Calculated properties

Q: What does DD-PBE0 on HSE06 geometries give for a N–Na defect pair (NO–NaMg) in periclase (MgO) (charge +1, spin 1/2, about Cs symmetry, nucleus: Mg with 5 O at 1.93 to 2.15 Å and 1 N at 1.97 Å, 1.97 Å from the atom with the most spin) (remark: this charge is never the stable one)?
A: The ²⁵Mg quadrupolar coupling constant C<sub>Q</sub> is 10.7 MHz and the N↑ − N↓ in the atom's Voronoi cell is -0.003 electrons.

Task: estimate the r2SCAN on HSE06 geometries result for a C–Mg defect pair (CN–MgAl) in w-AlN (charge -1, spin 1/2, about C3v symmetry, nucleus: Mg with 3 N at 2.01 to 2.02 Å and 1 C at 2.16 Å, part of the defect, 2.16 Å from the atom with the most spin).
Answer: ²⁵Mg quadrupolar coupling constant C<sub>Q</sub> 14.0 MHz and N↑ − N↓ in the atom's Voronoi cell 0.080 electrons

Q: What does DD-PBE0 on HSE06 geometries give for a Mg–H defect pair (Mg<sub>Hf</sub>–H<sub>i</sub>) in ordered Hf<sub>0.5</sub>Zr<sub>0.5</sub>O<sub>2</sub> (space group Pc, #7) (polar orthorhombic phase, Hf and Zr in alternate (001) planes, charge 0, spin 1/2, about C1 symmetry, nucleus: Mg with 7 O at 2.06 to 2.36 Å and 1 H at 2.14 Å, part of the defect, 2.1 Å from the atom with the most spin) (remark: this charge is never the stable one)?
A: The ²⁵Mg quadrupolar coupling constant C<sub>Q</sub> is 7.06 MHz and the N↑ − N↓ in the atom's Voronoi cell is -0.005 electrons.

Task: estimate the r2SCAN on HSE06 geometries result for a Mg–Mg defect pair (MgAl–MgAl) in θ-Al<sub>2</sub>O<sub>3</sub> (space group C2/m, #12) (charge 0, spin 1, on the Al site with 6 O at a mean 1.93 Å and the Al site with 6 O at a mean 1.93 Å, about Ci symmetry, nucleus: Mg with 6 O at 1.96 to 2.13 Å, part of the defect, 2.13 Å from the atom with the most spin, mean of 2 alike) (remark: the sign means little, as η is near 1).
Answer: ²⁵Mg quadrupolar coupling constant C<sub>Q</sub> 7.67 MHz

Task: estimate the r2SCAN on HSE06 geometries result for Mg on C's site next to O on C's site in C (space group Fd-3m) (charge -1, spin 1/2, about Cs symmetry, nucleus: Mg with 1 O at 1.75 Å and 10 C at 1.84 to 2.56 Å, part of the defect, 2.55 Å from the atom with the most spin).
Answer: ²⁵Mg quadrupolar coupling constant C<sub>Q</sub> 15.3 MHz and N↑ − N↓ in the atom's Voronoi cell 0.007 electrons